Calculated properties

Hg$_2$KCs$_3$Cl$_8$ (#164) by r2SCAN+rVV10 -> electron eff. mass (ab plane) 0.64 m₀, c-axis electron effective mass 0.71 m₀